Calculated properties

monoclinic ZrO2 [P21/c], interstitial Zr, charge 0 by r²SCAN (remark: such values missed their lab check, which had only other elements) → initial-state Zr 3d core-level binding-energy shift relative to the perfect crystal, averaged over 2 atoms 3.3 Å from the defect center 0.00 eV, initial-state Zr 3d core-level binding energy shift relative to the pristine crystal for an atom 4.5 Å from the defect center 0.17 eV
ordered Hf₀.₅Zr₀.₅O₂ [Pc], Sb substitutional on Hf (Sb_Hf), polar orthorhombic phase, alternating Hf/Zr (001) layers, charge state -1 by r²SCAN (remark: such values missed their lab check, which had only other elements) → initial-state Zr 3d core-level binding energy shift relative to the pristine crystal for an atom 3.4 Å from the defect center -0.14 eV, initial-state Zr 3d core-level binding-energy shift relative to the perfect crystal, averaged over 2 atoms 3.5 Å from the defect center -0.16 eV, initial-state Zr 3d core-level binding-energy shift relative to the perfect crystal (single atom 3.6 Å from the defect center, lower value of the 2 inequivalent sites at that distance) -0.21 eV, initial-state chemical shift of the zirconium 3d binding energy, referenced to the perfect lattice, for the atom with the higher value of 2 distinct kinds lying 3.6 Å from the centre of the defect -0.09 eV, initial-state Hf 4f core-level binding energy shift relative to the pristine crystal for an atom 3.6 Å from the defect center -0.29 eV, initial-state Hf 4f core-level binding energy shift relative to the pristine crystal for an atom 3.7 Å from the defect center -0.28 eV